DFT results

Pm-3m NiAl(110) grown on I4/mmm Bi2O2Se(103) by r2SCAN+rVV10 (remark: this method failed a lab check: work of separation) → work of separation W_sep 1.17 J/m^2
Fm-3m GeTe(100) on F-43m ScPdSb(100) by r2SCAN+rVV10 → work of separation W_sep 1.21 J/m^2, shortest interfacial contact distance 2.53 Å, interfacial dipole energy 0.29 eV
Pnma Sb2Se3(100) with a Fd-3m MgAl2O4(110) overlayer by r2SCAN+rVV10 with HSE06 band edges → valence-band edge of MgAl2O4 above that of Sb2Se3 -2.33 eV, conduction-band edge of MgAl2O4 above that of Sb2Se3 3.60 eV
P4/mmm MnIr(101) grown on I41/amd NbBO4(110) by r2SCAN+rVV10 → shortest interfacial contact distance 1.91 Å
P63/mmc CuAlO2(10-10) on Pnma GeS(100) by r2SCAN+rVV10 with HSE06 band edges → valence-band edge of CuAlO2 above that of GeS -1.13 eV, conduction-band edge of CuAlO2 above that of GeS 0.68 eV
Fm-3m Be2C(111) on R-3m RbLaSe2(0001) by r2SCAN+rVV10 → work of separation W_sep 0.18 J/m^2, shortest interfacial contact distance 3.31 Å, interfacial dipole energy 0.37 eV
V on GaN(000-1) by r²SCAN → interface energy -1.10 J/m^2
junction between Ag0.5Na0.5NbO3 and PbGe0.75Hf0.25O3, (001) orientation, at the in-plane lattice constant of CaSnO3 by a dielectric-dependent hybrid + spin-orbit coupling (remark: this method failed a lab check: barrier for electrons) → conduction-band edge of PbGe0.75Hf0.25O3 above that of Ag0.5Na0.5NbO3 0.566 eV